Computed values

Na2YSbO4 (space group P2/m) by DFT (PBEsol) => transverse speed of sound in a polycrystal 3.148 km/s, elastic Debye temperature 433.4 K
YTi2Fe3 (space group P4/mmm) by DFT-LDA => formation energy -0.25 eV per atom